Computed values

Q: What does optB88-vdW//rev-vdW-DF2 give for the reaction Mo(C6H6)* + O* → Mo(cyclo[CCHCHCHCHCH])* + OH* on Mo(321) (remark: this method puts whole depositions too far uphill)?
A: The surface reaction energy ΔE, each adsorbate in its own cell is 0.40 eV.

Task: estimate the r2SCAN+rVV10//rev-vdW-DF2 result for the reaction cyclo[CH(O)CH2CH2CHCHCH]* + O* → cyclo[CH(O)CH2CHCHCHCH]* + OH* on Ru(10-15) (remark: not checked against measurements).
Answer: surface reaction energy ΔE, each adsorbate in its own cell -0.16 eV